DFT results

BaAgZn₂ in #166, (112̄0) facet, film thickness 6.7 Å by MS-PBEl => vacuum work function 2.83 eV
MgCd₃S₃Se in #8, (010) facet, film thickness 6.2 Å by HSE06 => calculated energy band gap 2.94 eV
LuMn₂C₂ in #70 by SG4 => V/N 10.9 Å³ per atom
Zr₇In in #225 by OFR2 => D(E) averaged from about 0.4 eV below to about 0.4 eV above E_F 1.386 states/eV per atom
HfPt2S6 in R-3, sheet, 1 layer by HSE06+D3 => electron band mass 0.92 mₑ
W8Cr in I4/mmm by HISS => D(E) averaged from about 0.4 eV below to about 0.4 eV above E_F 0.292 states/eV per atom
Cd₄ZnS₄Te in #44, neutral cadmium interstitial (Cdᵢ), relative to the pure elements, supercell of 30 atoms by r2SCAN+rVV10 => formation enthalpy 2.59 eV
Cu₅Al, (101̄0)-oriented slab, approximately 8 Å in thickness, {11-20}-oriented in the parent hexagonal frame, ruthenium in place of the outermost copper by PBEsol => mean nearest-neighbour (NN) spacing 2.460 Å, vertical distance between the top and bottom atoms 6.595 Å, nearest-neighbor distance between a substituted site and the rest of the film 2.456 Å
RhSbS3 in P21/m, sheet, 3 layers by r2SCAN+D3(BJ) => mean nearest-neighbour (NN) spacing 2.427 Å, vertical distance between the top and bottom atoms 23.99 Å, mean interlayer distance 8.947 Å
ZrTi₂VN₄ in #166 by PBEsol => D(E) averaged from about 0.2 eV below to about 0.2 eV above E_F 0.464 states/eV per atom, G_VRH 182.3 GPa, E_VRH 453.9 GPa, C11 516.5 GPa, C12 161.1 GPa, C13 203.1 GPa
Zr₂VS₄Te₂ in #8, neutral vanadium antisite on the zirconium site (4-fold site), relative to the pure elements, supercell of 27 atoms by r2SCAN+D3(BJ) => formation enthalpy 2.27 eV
HfAgZn in P-6m2 by vdW-DF3-opt2 => D(E) averaged from about 0.2 eV below to about 0.2 eV above E_F 0.556 states/eV per atom, average v_F 5.027 10⁵ m/s